We ran LDA (VWN) on the (110) surface plane of B1 NZr (11.4-Å-thick slab) and found that its average DOS within approximately ±0.2 eV of the Fermi level is 0.422 states/eV per atom.
When Cr3GeN (No. 113) is calculated with LDA (remark: doubtful: the average over energy may be far from the value at the Fermi level itself, and can even change the other way), the average DOS within approximately ±0.2 eV of the Fermi level is 0.942 states/eV per atom.
When the (100) surface plane of NbO4V (No. 44) (8.0-Å-thick slab) is calculated with PBE (remark: doubtful), the average DOS within approximately ±0.2 eV of the Fermi level is 0.203 states/eV per atom and the spin polarization near the Fermi level is 99.87 %.
When the (010) surface plane of Ba2Si6Sr (No. 12) (6.0-Å-thick slab) is calculated with PBEsol, the average DOS within approximately ±0.2 eV of the Fermi level is 0.559 states/eV per atom.
When zinc-blende NNb (No. 216) is calculated with LDA, the average DOS within approximately ±0.2 eV of the Fermi level is 0.683 states/eV per atom and the average Fermi velocity is 3.819 10⁵ m/s.
When a sheet of TaSnTe4 (P2/m) (2 layers) is calculated with rVV10, the average DOS within approximately ±0.2 eV of the Fermi level is 0.375 states/eV per atom.
When GeSiW (No. 65) is calculated with r2SCAN, the average DOS within approximately ±0.2 eV of the Fermi level is 0.141 states/eV per atom.
When the (100) surface plane of D022 Ga3Ta (9.5-Å-thick slab) is calculated with r2SCAN, the average DOS within approximately ±0.2 eV of the Fermi level is 0.391 states/eV per atom.
When AuBiAsCl (R3m) is calculated with vdW-DF-C09, the average DOS within approximately ±0.2 eV of the Fermi level is 0.662 states/eV per atom and the average Fermi velocity is 4.496 10⁵ m/s.
We ran PBEsol on Ga4Na (No. 139) and found that its average DOS within approximately ±0.2 eV of the Fermi level is 0.208 states/eV per atom.
When the (001) surface plane of PdPtSi2 (No. 11) (18.2-Å-thick slab) is calculated with PBE, the average DOS within approximately ±0.2 eV of the Fermi level is 0.359 states/eV per atom.
We ran PBE on the (10-10) surface plane of Ge2Pd6Si (No. 189) (11.6-Å-thick slab) and found that its average DOS within approximately ±0.2 eV of the Fermi level is 0.314 states/eV per atom.
When the (111) surface plane of L12 NaPb3 (8.4-Å-thick slab) is calculated with r2SCAN, the average DOS within approximately ±0.2 eV of the Fermi level is 0.325 states/eV per atom.
We ran PBE on a (001) film of LaTe (about 10 Å thick, with Y for the outermost La) and found that its average DOS within approximately ±0.2 eV of the Fermi level is 0.525 states/eV per atom.
When Al2EuSi2 (No. 164) is calculated with PBE (remark: doubtful), the average DOS within approximately ±0.2 eV of the Fermi level is 0.633 states/eV per atom and the spin polarization near the Fermi level is 76.92 %.
When a freestanding sheet of NbS4Se2W2 (No. 8) (1 layer thick) is calculated with r²SCAN+rVV10, the average DOS within approximately ±0.2 eV of the Fermi level is 0.371 states/eV per atom.